| Compound | Case | Theory | Remark | Desorption energy of the etch product [eV] |
|---|---|---|---|---|
| clean (111) surface of bixbyite Y2O3 | reaction YCl3(DME)* + 3 H* (on O) → Y vacancy holding 3 H + YCl3(DME)(g) (DME = 1,2-dimethoxyethane) at a top Y atom (originally bonded to 5 O), surface unit cell of 1.94 nm² | r²SCAN+rVV10 | not checked against measurements; a state may be metastable | 6.47 |
| 6-coordinate surface site on α-AlF3(01-12) | reaction Al(SCH3)2* + F* → Al vacancy + AlF(SCH3)2(g) at a top Al atom (originally bonded to 6 F), surface unit cell of 1.92 nm² | ωB97M-V//r²SCAN+rVV10 | not checked against measurements | 5.58 |